Calculated properties

[r2SCAN] Cu2ZnSiTe2Se2 [No. 1]: elastic shear modulus = 30 GPa, Young modulus = 77 GPa
[r2SCAN+rVV10] Mn3Pd7(001) surface [No. 12]: specific surface energy = 2.13 J m-2
[r2SCAN] La3Si6N11 [P4bm]: ε∞ = 5.12, min. optical phonon freq. (Γ point) = 76 cm^-1, highest Γ-point phonon frequency including LO–TO splitting = 1163 cm^-1
[r2SCAN] Ba5In2Sb6 [No. 55]: calculated energy gap = 0.22 eV
[r2SCAN] Sc3AlSi2 [Immm]: cell volume per atom = 18.8 Å³/atom
[r2SCAN] Zr2CN [R-3m]: calculated density = 6.88 g/cm³, energy relative to the most stable decomposition products = 8 meV atom⁻¹, cohesive energy = 7.47 eV atom⁻¹, density of states at the Fermi level = 0.25 per eV per atom
[r2SCAN] SrZnGe [No. 187]: total magnetic moment per atom = 0.00 μB per atom
[Boltzmann equation in r2SCAN+rVV10, with Ge's mass set to 12] Ge2Te3 [P-31m], temperature: 300, mass of: Ge, mass: 12.0 (remark: without scattering by electrons): average lattice thermal conductivity at 300 K (BTE, r2SCAN) with the atomic mass of one element changed = 3.09 W/m-K, phonon thermal conductivity κph in the highest-κ direction at 300 K, from the Boltzmann equation with r2SCAN and a modified mass for one element = 3.94 W/m-K, r2SCAN BTE phonon thermal conductivity κph in the direction of poorest heat conduction at 300 K, with one element assigned a different mass = 1.39 W/m-K, lattice thermal conductivity anisotropy κ_max/κ_min at 300 K with one element's mass changed (BTE, r2SCAN) = 2.84, direction-averaged κL at 300 K without isotope scattering (r2SCAN phonon BTE, modified atomic mass for one element) = 3.16 W/m-K, κph,a (300 K, r2SCAN BTE, modified mass for one atomic species) = 3.94 W/m-K